r2SCAN+rVV10 predicts that the reaction Ga(CH3)3(g) → Ga(CH3)2* + CH3* (dissociative adsorption; Ga(CH3)2 goes to the Sb atom and CH3 to the Ga atom) at two bonded surface atoms (bare Ga and bare Sb) on bare GaSb(110) surface (periodic surface cell, 1.58 nm²) has a transition-state interatomic distance of the Ga–Sb bond made in the reaction of 2.70 Å, a transition-state interatomic distance of the C–Ga bond made in the reaction of 2.08 Å, a transition-state interatomic distance of the Ga–C bond broken in the reaction of 2.46 Å and a lower bound on the imaginary frequency of the transition state of 28 1/cm.